DFT results

| Formula | Symmetry | Method | Dense-line contrast of the mask [%] | Mask-induced best-focus difference between two pitches [nm] |
|---|---|---|---|---|
| YIr2Si2 | I4/mmm | Meep, on r2SCAN | 96.6 | 5.8 |